First-principles data

NiRh2Zn3 [P-3m1] | r2SCAN meta-GGA | worst-axis ρ0λ: 13.2 ×10⁻¹⁶ Ω m²
La2Ag12Al5 [R-3m] | r2SCAN meta-GGA | worst-axis ρ0λ: 22.1 ×10⁻¹⁶ Ω m²
tetragonal Al₂PuAmO₆ [#121] | r2SCAN+U | worst-axis ρ0λ: 155 ×10⁻¹⁶ Ω m² | degree of spin polarization of the current: 100 %
orthorhombic ScMoB₂ [#38] | r2SCAN meta-GGA | worst-axis ρ0λ: 38.4 ×10⁻¹⁶ Ω m²
Ti8Ir7Al15 [Imm2] | r2SCAN meta-GGA | worst-axis ρ0λ: 43.9 ×10⁻¹⁶ Ω m²
Sr2Pt4Ga3As [P-4m2] | r2SCAN meta-GGA | worst-axis ρ0λ: 52.8 ×10⁻¹⁶ Ω m²
VCoNiZn [P4mm] | r2SCAN meta-GGA | worst-axis ρ0λ: 19.2 ×10⁻¹⁶ Ω m² | degree of spin polarization of the current: 34 %
NiPdSn4 [P4/mmm] | r2SCAN meta-GGA | worst-axis ρ0λ: 13.2 ×10⁻¹⁶ Ω m²
tetragonal CuMg₆CoO₈ [#123] | r2SCAN+U | worst-axis ρ0λ: 714 ×10⁻¹⁶ Ω m² | degree of spin polarization of the current: 99 %
rhombohedral SrMg₂Cu₂Sn₂ [#166] | r2SCAN meta-GGA | worst-axis ρ0λ: 37.5 ×10⁻¹⁶ Ω m²
tetragonal Ni₅Ga₂Al [#139] | r2SCAN meta-GGA | worst-axis ρ0λ: 12.6 ×10⁻¹⁶ Ω m²
hexagonal ScHfPt₄Al₂ [#187] | r2SCAN meta-GGA | worst-axis ρ0λ: 28.6 ×10⁻¹⁶ Ω m²
SrAgIn5 [P4/mmm] | r2SCAN meta-GGA | worst-axis ρ0λ: 16.5 ×10⁻¹⁶ Ω m²
triclinic BaAgCu₂Cl₆ [#2] | r2SCAN+U+rVV10 | worst-axis ρ0λ: 380 ×10⁻¹⁶ Ω m² | degree of spin polarization of the current: -100 %
MnFe6Co2 [C2/m] | r2SCAN meta-GGA | worst-axis ρ0λ: 12.6 ×10⁻¹⁶ Ω m² | degree of spin polarization of the current: 68 %
tetragonal HfRuRh₂B [#123] | r2SCAN meta-GGA | worst-axis ρ0λ: 17.6 ×10⁻¹⁶ Ω m²
rhombohedral LaYMg₁₇ [#160] | r2SCAN meta-GGA | worst-axis ρ0λ: 29.0 ×10⁻¹⁶ Ω m²
monoclinic La₄NiIr₂ [#12] | r2SCAN meta-GGA | worst-axis ρ0λ: 21.4 ×10⁻¹⁶ Ω m²
orthorhombic MnFe₂B₄ [#71] | r2SCAN meta-GGA | worst-axis ρ0λ: 34.1 ×10⁻¹⁶ Ω m²
rhombohedral Nb₄C₃ [#160] | r2SCAN meta-GGA | worst-axis ρ0λ: 32.5 ×10⁻¹⁶ Ω m²
rhombohedral CaSc₂Au₄In [#166] | r2SCAN meta-GGA | worst-axis ρ0λ: 24.2 ×10⁻¹⁶ Ω m²
tetragonal MgHf₄Ir₅ [#123] | r2SCAN meta-GGA | worst-axis ρ0λ: 126 ×10⁻¹⁶ Ω m²
rhombohedral Sc₄RuCu₂ [#166] | r2SCAN meta-GGA | worst-axis ρ0λ: 15.1 ×10⁻¹⁶ Ω m²
tetragonal Ti₂NbPd [#123] | r2SCAN meta-GGA | worst-axis ρ0λ: 10.8 ×10⁻¹⁶ Ω m²
tetragonal Cu₂Ag₇ [#139] | r2SCAN meta-GGA | worst-axis ρ0λ: 9.37 ×10⁻¹⁶ Ω m²
Pd2SbTe [P-6m2] | r2SCAN meta-GGA | worst-axis ρ0λ: 12.8 ×10⁻¹⁶ Ω m²
tetragonal Sc₃HfIr₁₂ [#123] | r2SCAN meta-GGA | worst-axis ρ0λ: 9.19 ×10⁻¹⁶ Ω m²
tetragonal VMo₄Ir₅ [#123] | r2SCAN meta-GGA | worst-axis ρ0λ: 13.4 ×10⁻¹⁶ Ω m²
monoclinic Ta₉W [#11] | r2SCAN meta-GGA | worst-axis ρ0λ: 8.44 ×10⁻¹⁶ Ω m²
tetragonal RhPt₃Zn₄ [#123] | r2SCAN meta-GGA | worst-axis ρ0λ: 19.7 ×10⁻¹⁶ Ω m²
trigonal ZrCo₃Ga₂ [#164] | r2SCAN meta-GGA | worst-axis ρ0λ: 36.2 ×10⁻¹⁶ Ω m²
Y2ScAgO [P4/mmm] | r2SCAN meta-GGA | worst-axis ρ0λ: 20.6 ×10⁻¹⁶ Ω m²